Calculated properties

crystal, space group, system, theory, room-temperature resistivity [μΩ·cm], lab value
Ba4O3F, Pm-3m, -, PBEsol, 37.1, -
CdV4GaC2, P-6m2, -, r2SCAN, 43.8, -
CaCo2GeP, I4mm, on the lattice of SrCo2GeP, PBEsol, 32.2, -
Zr2TiC3, I4/mmm, -, r2SCAN, 28.6, -
ZrVSi, P4/nmm, -, r2SCAN, 18.0, -
Ca2Au3Si, R-3m, -, r2SCAN, 19.2, -
YRu2P2, I4/mmm, -, r2SCAN, 21.4, -
MoIrNiZn, I-4m2, -, r2SCAN, 30.2, -
Ti2AlN, R3m, -, r2SCAN, 18.2, "Ti2AlN (MAX phase, P63/mmc): resistivity 35.002 μΩ cm (polycrystal, conductivity of a pellet)"
CaMg3La2, P4/mmm, -, r2SCAN, 60.5, -
ZrNiCuAl, P-6m2, -, r2SCAN, 50.0, -
MgAu3, I4/mmm, on the lattice of TiAu3, PBEsol, 4.9, -
WPd4, I4/m, -, PBEsol, 25.1, -
CaY2Ru, P4/mmm, -, r2SCAN, 12.6, -
ZrNiSb, P63mc, -, PBEsol, 42.3, -
Ti2CuB2, P4/mbm, -, r2SCAN, 44.4, -
NbW3, Immm, -, r2SCAN, 4.1, -
Mg5Ni, P4/mmm, -, PBEsol, 5.7, -
Ba2AlAu, P3m1, -, PBEsol, 168.6, -
V5W3, Cmmm, on the lattice of Ta5W3, PBEsol, 32.8, -
SrLaPd2As2, P-3m1, -, r2SCAN, 22.0, -
IrGe2, Fm-3m, -, r2SCAN, 22.3, -
LaAl, I4/mmm, -, r2SCAN, 83.9, -
ScTiP2, I41/amd, -, r2SCAN, 39.3, -
TaRh3, P63/mmc, -, r2SCAN, 11.5, -
Y2PtCu, Amm2, -, r2SCAN, 20.5, -
LaZnGa, Ima2, -, PBEsol, 59.4, -
Mo5As2P3, P-6m2, -, r2SCAN, 13.7, -
MgWRu2, P4/mmm, -, r2SCAN, 15.3, -
Ba2Al7Sn, P-4m2, on the lattice of Ba2Al7Ge, r2SCAN, 18.8, -
BaCaGa, I4mm, -, PBEsol, 39.8, -
SrCu4In, F-43m, on the lattice of CaCu4In, r2SCAN, 15.1, -